First-principles data

With optB86b-vdW on r2SCAN geometries, we obtain for Ge diffusion via vacancies in hexagonal MoP [P-6m2, hexagonal] (substitutional on the Mo site, paired with V_Mo) (remark: not checked against measurements; a structure wasn't relaxed in its final electronic state) a solute–vacancy binding enthalpy at 0 K (positive when the pair is bound) of 0.29 eV.

With PBEsol on r2SCAN geometries, we obtain for La diffusion via vacancies in cubic OsAl [Pm-3m, cubic] (initial configuration La on Os site plus V(Os), ground-state pair has La shifted to the Al site) (remark: not checked against measurements; the host rearranges differently round the pair and the lone vacancy) a solute–vacancy binding enthalpy at 0 K (positive when the pair is bound) of 0.53 eV.

Calculations on In diffusion via vacancies in cubic ZrN [Fm-3m, cubic] (substitutional on the N site, paired with V_N) with PBEsol on r2SCAN geometries (remark: not checked against measurements) yield a solute–vacancy binding enthalpy at 0 K (positive when the pair is bound) of 0.19 eV.

With RPBE on r2SCAN geometries, we obtain for Au diffusion via vacancies in hexagonal Ti<sub>2</sub>AlC [P6<sub>3</sub>/mmc, hexagonal] (substitutional on the Al site, paired with V_Al) (remark: not checked against measurements) a solute–vacancy binding enthalpy at 0 K (positive when the pair is bound) of 0.21 eV.

With optB86b-vdW on r2SCAN geometries, we obtain for Rh diffusion via vacancies in cubic ZrC [Fm-3m, cubic] (substitutional on the C site, paired with V_C) (remark: not checked against measurements) a solute–vacancy binding enthalpy at 0 K (positive when the pair is bound) of 0.31 eV.

Calculations on Ti diffusion via vacancies in cubic ScAl [Pm-3m, cubic] (substitutional on the Al site, paired with V_Al) with r2SCAN meta-GGA (remark: not checked against measurements) yield a solute–vacancy binding enthalpy at 0 K (positive when the pair is bound) of -0.08 eV.

Calculations on Os diffusion via vacancies in cubic HfC [Fm-3m, cubic] (substitutional on the Hf site, paired with V_Hf) with r2SCAN meta-GGA (remark: not checked against measurements) yield a solute–vacancy binding enthalpy at 0 K (positive when the pair is bound) of 1.18 eV.

With r2SCAN meta-GGA, we obtain for Cr diffusion via vacancies in tetragonal Nb<sub>4</sub>N<sub>3</sub> [I4/mmm, tetragonal] (substitutional on the Nb site, paired with V_Nb) (remark: not checked against measurements) a solute–vacancy binding enthalpy at 0 K (positive when the pair is bound) of 0.12 eV.

Calculations on Mo diffusion via vacancies in cubic RhAl [Pm-3m, cubic] (substitutional on the Al site, paired with V_Al) with optB86b-vdW on r2SCAN geometries (remark: not checked against measurements) yield a solute–vacancy binding enthalpy at 0 K (positive when the pair is bound) of 0.07 eV.

Calculations on Mn diffusion via vacancies in hexagonal ZrB<sub>2</sub> [P6/mmm, hexagonal] (substitutional on the Zr site, paired with V_Zr) with RPBE on r2SCAN geometries (remark: not checked against measurements; may not be converged with the cell's size) yield a solute–vacancy binding enthalpy at 0 K (positive when the pair is bound) of -0.02 eV.

Calculations on Ir diffusion via vacancies in hexagonal Pd<sub>2</sub>Si [P-62m, hexagonal] (substitutional on the Pd site, paired with V_Pd) with PBEsol on r2SCAN geometries (remark: not checked against measurements) yield a solute–vacancy binding enthalpy at 0 K (positive when the pair is bound) of 0.15 eV.

Calculations on Ti diffusion via vacancies in hexagonal NbB<sub>2</sub> [P6/mmm, hexagonal] (substitutional on the Nb site, paired with V_Nb) with RPBE on r2SCAN geometries (remark: not checked against measurements) yield a solute–vacancy binding enthalpy at 0 K (positive when the pair is bound) of 0.00 eV.